Computed values

r2SCAN+rVV10 predicts that Ba2CaSb2 [P21/c] has a cell volume per atom of 41 Å³/atom.
r2SCAN+rVV10 predicts that N8Ti7V [#225] has a calculated E_g of 0.0 eV.
DFT (r2SCAN) gives a (10-10)-oriented Cu12Dy2Ga5 surface [#166] an electron work function of 4.3 eV.
hybrid DFT (HSE06) predicts that CuHg2GaS4 [I-4] has a formation energy of -0.5 eV/atom.